[r²SCAN+D3(BJ)] monoclinic GeSi7Ti8 in P2/m, Ga_{Si} defect (site 5 of 5), 1 out of 14: DOS within ~0.4 eV of EF = 0.530 states/eV per atom
[GGA-PBE] CuAu-type BiNa, Zr_{Na} defect, 1 out of 16: DOS within ~0.4 eV of EF = 0.403 states/eV per atom
[GGA-PBE] Hf5Al2C3 in R-3m: DOS within ~0.4 eV of EF = 0.289 states/eV per atom
[optB88-vdW] tetragonal AuPt in P4/mmm (remark: doubtful): DOS within ~0.4 eV of EF = 0.840 states/eV per atom